{"formula": "rhombohedral H₃SBr", "sg": "R3m, no. 160", "case": "uniaxial [11̄00] strain of +3%", "xc": "HSE06+D3", "computed band gap Eg [eV]": 5.6}
{"formula": "orthorhombic Sr₄SeTe₂S", "sg": "Cmmm, no. 65", "xc": "PET-OMat-S (machine-learned potential)", "formation energy per atom [eV atom⁻¹]": -1.9}
{"formula": "hexagonal GeSi₃", "sg": "P6̄m2, no. 187", "case": "-2% (0001) biaxial strain", "xc": "DFT-LDA", "cell volume per atom [A^3/atom]": 20}
{"formula": "wurtzite ZnS", "sg": "P63mc", "case": "+4.5% shear strain between [0001] and [11-20]", "xc": "r2SCAN meta-GGA", "average nearest-neighbor distance ⟨dNN⟩ [Å]": 2.328, "minimum distance from Zn to its nearest neighbors [Å]": 2.328, "longest center-to-vertex distance in the Zn coordination polyhedron [Å]": 2.342}
{"formula": "tetragonal La₅PdSn₂ intermetallic", "sg": "I4/mmm, no. 139", "xc": "PBEsol+DMFT", "maximum PM-phase persistent d-shell moment [μB]": 0.030, "largest instantaneous d-shell magnetic moment [μB]": 0.691, "quasiparticle mass enhancement 1/Z": 1.003}
{"formula": "trigonal Au₄CuIn intermetallic", "sg": "P3m1, no. 156", "xc": "SevenNet-0 (machine-learned potential)", "single-crystal elastic constant C44 [GPa]": 10.78, "VRH Poisson's ratio": 0.459, "longitudinal sound speed in the polycrystalline material [km s⁻¹]": 2.723, "vt (polycrystal) [km s⁻¹]": 0.749, "elastic Debye temperature θD [K]": 97.09}
{"formula": "orthorhombic Be₂CdSSe₂", "sg": "Cmc2₁, no. 36", "case": "same cell size and shape as Be₂ZnSSe₂", "xc": "GW (G0W0@r2SCAN)", "computed band gap Eg [eV]": 4.3}
{"formula": "orthorhombic NbW₂C₂N", "sg": "Amm2, no. 38", "xc": "r2SCAN meta-GGA", "cell volume per atom [A^3/atom]": 11}